Simulation summary

Crystal  Case  Functional  Remark  Activation energy relative to the separately adsorbed reactants [eV]
reaction of adsorbed H₂ with adsorbed F to give adsorbed HF and adsorbed H on the Al-terminated (110) surface of Al₃Ti  -  rev-vdW-DF2  this method missed its lab check; the saddle has no imaginary mode on a rigid slab; DFT didn't follow the whole path  1.26
reaction TaCl₅* + H* → TaCl₄* + HCl* on Si-terminated TaSi₂(10-12)  -  rev-vdW-DF2  this method missed its lab check  1.62
elementary step CHCHCHCHCH* + O* → CHCHCHCHC* + OH* on Co(0001)  -  rev-vdW-DF2  this method missed its lab check  1.11
reaction Ru(acac)3* + O* → Ru(acac)2* + CH3C(O)2CHC(CH3)O* on Ru(10-15)  acac: acetylacetonate  r2SCAN+rVV10//rev-vdW-DF2  the same calculation in rev-vdW-DF2 missed its lab check; the saddle is only one stage's, and another may be higher; the barrier may be far too high, as the path may not begin at the reactant's lowest pose; DFT didn't follow the whole path  2.16
elementary step MoO₂Br₂* + H* → MoO₂Br* + HBr* on Mo(110)  -  rev-vdW-DF2  this method missed its lab check; only an estimate, as no saddle converged; the top lies below the separated reactants or products  2.07
elementary step RhHCl₂* + H* → RhCl₂* + H₂* on Rh(111)  -  r2SCAN+rVV10//rev-vdW-DF2  the same calculation in rev-vdW-DF2 missed its lab check; only an estimate, as no saddle converged; the slab's lower magnetic state isn't used  0.48
reaction Ir(C₂H₅)F₅* + H* → IrF₅* + C₂H₆* on the Al/Ir-terminated IrAl(110) surface  -  optB88-vdW//rev-vdW-DF2  the same calculation in rev-vdW-DF2 missed its lab check; only an estimate, as no saddle converged  1.09
the reaction RuF5* + SiCl3* → RuF4* + SiCl3F* on Ru/Si-terminated CsCl-type RuSi(110)  -  rev-vdW-DF2  this method missed its lab check; only an estimate, as no saddle converged; further bonds break past the saddle  0.94
the reaction CH3C(CH2)NC(CH3)NC(CH2)CH2* + O* → CH3C(CH)NC(CH3)NC(CH2)CH2* + OH* on Cu(111)  -  rev-vdW-DF2  this method missed its lab check  0.73
reaction NbF₂* + H* → NbF* + HF* on Si-terminated NbSi₂(10-12)  -  RPBE//rev-vdW-DF2  the surface itself rearranges; the saddle is only one stage's, and another may be higher; DFT didn't follow the whole path; the saddle is mainly another motion than the bond's breaking  1.14
reaction CoCl₂* + H* → CoCl* + HCl* on Si-terminated CoSi₂(111)  -  RPBE//rev-vdW-DF2  the saddle is only one stage's, and another may be higher; DFT didn't follow the whole path  0.91
step MoOCl₄* + Si* → MoOCl₃* + SiCl* on the Si-terminated (112) facet of the tetragonal phase of MoSi₂  -  rev-vdW-DF2  this method missed its lab check; the surface itself rearranges  0.66